DFT results

underdense amorphous InGaZnO4 of density 4.75 g/cm³, In atom (bonded to 4 O; 3.33 Å from the defect) at interstitial H (charge +1; as a hydroxyl; nearest metals In at 2.8 Å, In at 2.8 Å, Ga at 2.8 Å, In at 2.9 Å and Ga at 2.9 Å)
functional: DFT (r2SCAN)
remark: not checked against measurements; a learned potential made the glass; without the cell's charged background, about 0.2 eV higher per unit of positive charge; with the core hole its sign may differ
initial-state In 1s binding energy relative to the average for indium in the defect-free film: 0.56 eV
initial-state ΔBE(In 1s) vs. the same atom without the defect: 0.20 eV